Calculated properties

Compound & Symmetry & Case & Functional & Remark & Result \\
\hline
polar orthorhombic HfO2 & Pca21 & Ta substituting for Hf neighboring La substituting for Hf, charge -3, spin 1/2, about C1 symmetry, nucleus: O with 1 Ta at 2.05 Å, 2 Hf at 2.07 Å and 1 La at 2.57 Å, 2.05 Å from the atom with the most spin & r2SCAN on HSE06 geometries & the electron may be partly the host's own; in a test radical the isotropic part was over 25% off the all-electron value & ¹⁷O isotropic hyperfine coupling constant -3.24 MHz; A_dip(¹⁷O) (A∥ = A_iso + 2A_dip) -4.46 MHz \\
(101) surface of α-cristobalite SiO2 with a single-silanol density of 4.9 nm⁻² & - & C atom (in C8H24GeO2SbSi2; bonded to 3 H and Si; one of 6 alike) of the adsorbed product of the step O-Ge(OMe)3* + Sb(SiMe3)3 → O-Ge(OMe)2(Sb(SiMe3)2)* + SiMe3(OMe) (earlier: Ge(OMe)4 binds at O-H and loses OMe as MeOH), coverage 0.61 per nm² & r2SCAN on r2SCAN+rVV10 geometries & the product may have lower forms & Bader charge on C in the ground state -0.76 e; initial-state C 1s CLS range over like atoms (max − min) 0.43 eV \\